Simulation summary

DFT-HSE06 predicts that the tungsten–strontium complex (WHf–SrHf) in monoclinic hafnium oxide (charge +1, spin 1/2, about C1 symmetry) (remark: this charge is never the stable one) has a net spin on all the Hf atoms of -0.03 electrons, a net spin on all the O atoms of 1.01 electrons, a net spin on all the Sr atoms of 0.02 electrons and a net spin on all the W atoms of 0.00 electrons.